Simulation summary

## lutetium zirconium nitride (LuZr₂N₃) [#71]
r²SCAN results
shear modulus: 168 GPa
modulus of elasticity in tension: 409 GPa

## olivine-type Mg₂Se₄Sn
r²SCAN results
shear modulus: 23 GPa
modulus of elasticity in tension: 60 GPa

## Gd2Mo2O7 [Fd-3m]
r²SCAN results
shear modulus: 86 GPa
modulus of elasticity in tension: 225 GPa

## calcium praseodymium tantalum nitride (CaPr₂Ta₂N₆) [#139]
r²SCAN results
shear modulus: 79 GPa
modulus of elasticity in tension: 202 GPa

## Hf-Rh-Cu compound Hf₄RhCu [#123]
r2SCAN+rVV10 results
shear modulus: 63 GPa
modulus of elasticity in tension: 165 GPa

## Zr3O [R-3c]
r²SCAN results
shear modulus: 64 GPa
modulus of elasticity in tension: 166 GPa

## pyrite-type copper diselenide
r²SCAN results
shear modulus: 29 GPa
modulus of elasticity in tension: 77 GPa

## lanthanum nickel silicide (LaNi₂Si₂) [#139]
r²SCAN results
shear modulus: 64 GPa
modulus of elasticity in tension: 164 GPa